DFT results

Calculations on Sc5Cu4Ag in P4/mmm with r2SCAN+rVV10 yield a bulk modulus of 98 GPa. Calculations on an isolated Ag impurity in Ta2Nb3C4 in C2/m with r²SCAN yield a heat of solution of Ag on C's site of 5.00 eV, a heat of solution of Ag on C's site at saturation of 5.00 eV and a change of volume by one atom of Ag on C's site of 14.0 Å³. Calculations on YMg3V4O12 in P1 with r²SCAN yield a density of 4.65 g/cm³, an energy above competing phases of 81 meV/atom and a cohesive energy of 5.98 eV/atom. Calculations on ordered Sr0.5Ca0.5O in P4/mmm with TDDFT on the F centre (PBE0, in an embedded cluster) yield a mean energy of the F centre's absorption band by TDDFT of 3.46 eV, a photon energy of the lowest part of the F centre's band by TDDFT of 3.19 eV and a splitting of the F centre's band by TDDFT of 0.83 eV. Calculations on As2S3 in Pnma (nonmagnetic calculation) with r2SCAN+rVV10 yield a density of 3.71 g/cm³ and a cohesive energy of 3.20 eV/atom. Experimentally, As2S3 (orpiment, P21/c) has a density of 3.48 g/cm³. Experimentally, As2S3 (phase not stated) has a cohesive energy of 3.32 eV per atom (heats of formation). Calculations on the (001) surface of SrMg2O3 in Immm with r²SCAN yield a surface energy of 1.2 J/m2. With HSE, we obtain for ordered KMg0.5Zn0.5F3 in P4/mmm a theoretical band gap of 7.7 eV. With RPBE, we obtain for the (100) surface of SrAg4In8 in I4/mmm (slab: large) (remark: relaxed again to a volume 9% larger than its try's) an adsorption energy of H by RPBE of 0.20 eV, an adsorption energy of CO by RPBE of -0.30 eV and an adsorption energy of H less that of CO by RPBE of 0.50 eV. Calculations on Ti2CuIn in P4/mmm with r2SCAN+rVV10 yield a density of 6.88 g/cm³, an energy above competing phases of 49 meV/atom, a cohesive energy of 4.33 eV/atom and a states at Fermi level of 0.59 per eV per atom. With r2SCAN+rVV10, we obtain for the (10-12) facet of Sc10Ge3Sb3 in P-62m a surface energy of 1.3 J/m2. With the study of a defect (r2SCAN, against HSE06's band edges), we obtain for interstitial Ag (Ag_i) in eulytite (Bi4Si3O12) a defect's formation energy in mid-gap, under the growth that favours it of 1.93 eV and an interstitial's formation energy in mid-gap, from its element of 1.93 eV. With r²SCAN, we obtain for a neutral O vacancy (Vac_O) in cubic ZrV2O7 in Pa-3 a change of the net moment by a vacancy of 2 μB. Calculations on Rb2CuTaS4 in Fddd with DD-r2SCANH with spin-orbit coupling yield an excess of the least direct gap over the band gap by DD-r2SCANH of 0.17 eV. Calculations on the (021) surface of In15AlSb16 in Cm with r2SCAN+rVV10 yield a surface energy of 0.5 J/m2. Calculations on LaMnRuGe2 in I-4m2 with r²SCAN yield a volume of 19 Å³/atom. Calculations on GdTl2 in Cmmm with r²SCAN yield a volume of 27 Å³/atom.